Crystal; Space group; Theory; Result
Co₂FeSc₈; C2/m; DFT (r2SCAN); "nearest-neighbour bond length d(Sc–Co) 2.44 Å; nearest-neighbour bond length d(Sc–Fe) 2.71 Å"
Tl₃CsCl₄; Cmmm; r2SCAN+rVV10; "nearest-neighbour bond length d(Tl–Cl) 3.16 Å; nearest-neighbour bond length d(Cs–Cl) 3.34 Å"
C16H15BrN2O2; Cc; r2SCAN+rVV10; "nearest-neighbour bond length d(H–N) 1.01 Å; nearest-neighbour bond length d(C–H) 1.08 Å; nearest-neighbour bond length d(C–O) 1.23 Å; nearest-neighbour bond length d(C–N) 1.34 Å; nearest-neighbour spacing d(C–C) 1.38 Å; nearest-neighbour bond length d(C–Br) 1.90 Å"
Na₃AgC₂O₆; C2/m; DFT (r2SCAN); "nearest-neighbour bond length d(C–O) 1.28 Å; nearest-neighbour bond length d(Na–O) 2.27 Å; nearest-neighbour bond length d(Ag–O) 2.39 Å"
NaPrFeH6; P3m1; DFT (r2SCAN); "nearest-neighbour bond length d(Fe–H) 1.59 Å; nearest-neighbour bond length d(Na–H) 2.39 Å; nearest-neighbour bond length d(Pr–H) 2.41 Å"
Mn2VGe; Fm-3m; DFT (r2SCAN); "nearest-neighbour bond length d(Mn–Ge) 2.62 Å; nearest-neighbour bond length d(Mn–V) 2.62 Å"
SnKRb₂Br₅; Cmc2₁; r2SCAN+rVV10; "nearest-neighbour bond length d(Sn–Br) 2.75 Å; nearest-neighbour bond length d(K–Br) 3.13 Å; nearest-neighbour bond length d(Rb–Br) 3.42 Å"
C₆H₈N₂O; P2₁/c; r2SCAN+rVV10; "nearest-neighbour bond length d(H–N) 1.05 Å; nearest-neighbour bond length d(C–H) 1.09 Å; nearest-neighbour bond length d(C–O) 1.25 Å; nearest-neighbour bond length d(C–N) 1.31 Å"